crystal  symmetry  case  theory  remark  result
rubidium hexafluorosilicate (Rb2SiF6)  Fm-3m  -  r2SCAN  -  theoretical band gap 8.29 eV
Re3TeSe4  P-1  -  HSE06  -  theoretical band gap 0.54 eV
50% InSe-alloyed GaSe:Cd (N_Cd = 10^16.3 cm⁻³, T_growth = 575 °C, anion share = 1)  -  -  Ours   (r²SCAN)  -  log10 of the holes per cm³ 16.26; acceptor level 0.0915 eV; log10 of the compensating charge per cm³ 12.34; supersaturation -0.142 eV
chalcopyrite magnesium germanium arsenide  -  -  r2SCAN  -  formation energy -0.36 eV per atom
Ga2SbP  I-42d  gap: HSE06, wavelength: 589, thickness: 500  an independent-particle absorption spectrum (r²SCAN+rVV10, shifted to HSE06's gap)  -  theoretical height of the onset of absorption above the band gap 0.22 eV; refractive index at 589 nm 4.01; birefringence at 589 nm 0.005
(110)-oriented Ba3ZnON2 surface  P4/mmm  -  r²SCAN+rVV10  -  semilocal electron affinity 2.14 eV; semilocal ionisation energy 2.73 eV
C center in Al12Ga24N36  -  -  VASP (HSE06 on PBE+U geometries)  -  level above the valence edge 1.220 eV; barrier to hole capture 0.322 eV; DLTS peak temperature 574 K; luminescence energy 2.30 eV
Ta2TcRhAs2  P2_1/m  -  r2SCAN  -  density 12.83 g/cm³; energy above competing phases 148 meV/atom; cohesive energy 5.98 eV/atom; states at Fermi level 0.30 per eV per atom
α-MgCl2  R-3m  -  DD-r²SCANH  -  excess of the least direct gap over the band gap by DD-r2SCANH 0.00 eV
(10-14)-oriented TbTaC2 surface  R-3m  -  RPBE  -  adsorption energy of H by RPBE -0.78 eV
InAs with 47% GaAs, doped with 10^17.98 cm⁻³ Zn, grown at 720 °C with anion share 0.58  -  -  VASP (PBEsol with hybrid band edges)  -  log10 of the holes per cm³ 17.92; acceptor level 0.0190 eV; log10 of the compensating charge per cm³ 14.98; log10 of the solubility per cm³ 20.16; supersaturation -0.722 eV
YBS3  Pna2_1  P(S) defect  r²SCAN+rVV10, against HSE06's band edges  -  defect's donor level, below the conduction-band bottom 1.76 eV; dopant's acceptor level above the valence-band top 1.54 eV
(001)-oriented ThMn2Ge2 surface  I4/mmm  -  RPBE  -  energy of CH4's fragments side by side in RPBE 0.07 eV
LiSi11BO24  P1  -  r2SCAN  -  density 1.55 g/cm³; energy above competing phases 52 meV/atom; cohesive energy 6.36 eV/atom
TlAsSe2  P1  -  r2SCAN  -  theoretical least direct gap 1.36 eV
LuCu2InO4  P-6m2  -  r2SCAN  -  formation energy -1.95 eV per atom
CsTh3Sb4  R-3m  -  PBE  -  volume 37.4 Å³ per atom
MoSe2, doped with 10^19.8 cm⁻³ Nb, grown at 1100 °C with anion share 0.65  -  -  VASP (PBEsol with hybrid band edges)  -  log10 of the holes per cm³ 18.83; acceptor level 0.147 eV; log10 of the solubility per cm³ 20.77; supersaturation -0.672 eV
Ru4AlSi3  R3  -  r2SCAN  -  magnetic moment 0.00 μB per atom
LaNi4In  F-43m  -  r2SCAN  -  formation energy -0.26 eV per atom
(112)-oriented HfNi2Si2 surface  I4/mmm  spin-paired calculation  r2SCAN  -  surface energy 2.08 J/m²
barium cyanamide (BaCN2)  Pnnm  -  HSE06  -  theoretical band gap 4.76 eV
Ca2H3Br  P-3m1  -  r2SCAN  -  formation energy -1.09 eV per atom
Rh2Te  Cmcm  -  r2SCAN  -  density 8.65 g/cm³; cohesive energy 4.60 eV/atom; states at Fermi level 0.54 per eV per atom
CaSeO3  R-3  -  r²SCAN+rVV10  -  volume 15.3 Å³ per atom
LuHfCo2  Fm-3m  -  r2SCAN  -  formation energy -0.30 eV per atom
Rb2PbTe2  Pnma  -  HSE06  -  theoretical least direct gap 1.54 eV
Se center in Al32Ga11In5N48  -  -  HSE (32% exact exchange)  -  energy over the unstrained binaries 58 meV per cation
protactinium (Pa)  Fm-3m  -  r2SCAN  -  magnetic moment 0.00 μB per atom
(001)-oriented MgCoSi surface  P4/nmm  -  RPBE  on (001), nearest to Mg and Si  barrier to splitting gaseous H2 in RPBE 0.69 eV; transition-state energy for splitting H2 in RPBE 0.69 eV; energy of H2's fragments side by side in RPBE 0.19 eV
HfO2 (3.25 nm)/SiO2 (1.4 nm) stack with isolated Zr impurities in the top HfO2 layer and a dipole shift of +0.4 V  -  -  HSE06 trap levels in a multiphonon trap-assisted tunnelling and Tsu-Esaki device model  -  log10 of the gate leakage in A/cm² -5.19
Nd2AuSi3  Imm2  -  r2SCAN  -  volume 21.2 Å³ per atom